crystal & space group & theory & remark & harmonic mean of the directional hole effective masses [m0] \\
\hline
Na$_3$AlF$_6$ & No. 139 & GGA-PBEsol & doubtful & 5.394 \\